We ran BEEF-vdW, on RPBE's structures on the (111) surface plane of MgIr2B2 (Fddd, no. 70) and found that its BEEF-vdW oxygen adsorption energy E_ads is -1.29 eV.

We ran BEEF-vdW, on RPBE's structures on the (001) surface plane of MgAu8 (C2/m, no. 12) and found that its BEEF-vdW oxygen adsorption energy E_ads is 2.68 eV.